DFT results

According to LAK on r²SCAN geometries, an O atom (neighbours Ga at 1.91 Å (which has 4 O), Zn at 2.09 Å (5 O), Zn at 2.12 Å (4 O), In at 2.17 Å (5 O); 2.63 Å from the defect) at an O vacancy holding one H (charge +1; as H on metal; the missing O was bonded to 2 In and 2 Zn; nearest metals In at 2.0 Å, Zn at 2.2 Å, Zn at 2.2 Å, In at 2.6 Å and Zn at 3.2 Å) in amorphous-phase InGaZnO4 (remark: such values missed their lab check; a learned potential made the glass) has a C_Q (e²qQ/h) of ¹⁷O of 1.91 MHz and a quadrupolar asymmetry of 0.82.
According to r²SCAN with semicore states, an O atom (bonded to 1 Ga and 3 Zn at 1.86 to 2.22 Å) in amorphous 4:2:3 indium-gallium-zinc oxide (defect-free, quenched sample 2) (remark: such values missed their lab check; a learned potential made the glass) has a C_Q (e²qQ/h) of ¹⁷O of 3.31 MHz.
According to HSE06 on r²SCAN geometries, an O atom (bonded to 4 In; 3.11 Å from the defect) at interstitial H (charge +1; as a hydroxyl; nearest metals Zn at 2.2 Å, Ga at 2.5 Å, In at 2.6 Å, In at 2.9 Å and In at 2.9 Å) in amorphous In-Ga-Zn oxide (In:Ga:Zn = 3:1:2) (remark: such values missed their lab check; a learned potential made the glass) has a C_Q (e²qQ/h) of ¹⁷O of 1.82 MHz.
According to LAK on r²SCAN geometries, an O atom (bonded to 1 Ga and 2 Zn at 1.82 to 1.89 Å) in amorphous In-Ga-Zn oxide (In:Ga:Zn = 2:1:1) (defect-free, quenched sample 2) (remark: such values missed their lab check; a learned potential made the glass) has a C_Q (e²qQ/h) of ¹⁷O of 4.95 MHz.
At the LAK on r²SCAN geometries level, an O atom (bonded to 1 In, 1 Ga and 2 Zn at 1.89 to 2.23 Å) in amorphous 1:3:2 indium-gallium-zinc oxide (defect-free, quenched sample 7) (remark: such values missed their lab check; a learned potential made the glass) shows a C_Q (e²qQ/h) of ¹⁷O of 2.92 MHz.
According to LAK on r²SCAN geometries, an O atom (bonded to 3 In and 1 Zn at 2.07 to 2.30 Å) in amorphous 10:1:1 indium-gallium-zinc oxide (defect-free, quenched sample 3) (remark: such values missed their lab check; a learned potential made the glass) has a C_Q (e²qQ/h) of ¹⁷O of 3.80 MHz.
At the HSE06 on r²SCAN geometries level, an O atom (bonded to 3 In; 2.59 Å from the defect) at interstitial H (charge -1; as a hydroxyl; nearest metals In at 2.4 Å, In at 2.5 Å, In at 2.6 Å, Ga at 2.9 Å and In at 2.9 Å) in In-Ga-O in the amorphous phase (In:Ga at. ratio 3:1) (remark: such values missed their lab check; a learned potential made the glass; it may ionize in a larger cell; metals trap two of the electrons, and in HSE06 such forms are almost never as stable as charge +1) shows a C_Q (e²qQ/h) of ¹⁷O of 4.79 MHz.
At the DFT (r2SCAN) level, an O atom (bonded to 3 In and 1 Zn; 3.76 Å from the defect) at interstitial H (charge -1; as a hydroxyl; nearest metals Ga at 2.3 Å, Zn at 2.5 Å, Ga at 2.6 Å, In at 2.8 Å and In at 2.8 Å) in amorphous 3:2:1 indium-gallium-zinc oxide (remark: such values missed their lab check; a learned potential made the glass; metals trap two of the electrons, and in HSE06 such forms are almost never as stable as charge +1; includes a lasting rearrangement of the glass) shows a C_Q (e²qQ/h) of ¹⁷O of 3.02 MHz and a quadrupolar asymmetry of 0.31.
At the HSE06 on r²SCAN geometries level, an O atom (bonded to 3 Ga; 3.57 Å from the defect) at interstitial H (charge -1; as H on metal; nearest metals Ga at 1.5 Å, Ga at 2.3 Å, Ga at 3.0 Å, Ga at 3.4 Å and Ga at 3.5 Å) in amorphous-phase Ga2O3 (remark: such values missed their lab check; a learned potential made the glass; usually not the lowest form at this charge; includes a lasting rearrangement of the glass) shows a C_Q (e²qQ/h) of ¹⁷O of 5.53 MHz.
At the r²SCAN with semicore states level, an O atom (bonded to 1 In, 1 Ga and 1 Zn at 1.88 to 2.08 Å) in amorphous 2:2:1 indium-gallium-zinc oxide (defect-free, quenched sample 1) (remark: such values missed their lab check; a learned potential made the glass) shows a C_Q (e²qQ/h) of ¹⁷O of 3.49 MHz.